When Cu₆SeS₃Cl₄ [R3] is calculated with WC (remark: doubtful: it includes the strain energy of another functional's geometry), the E_mix (ref. Cu₃Se₂Cl₂ and Cu₃S₂Cl₂, both I213) is -0.540 meV/atom.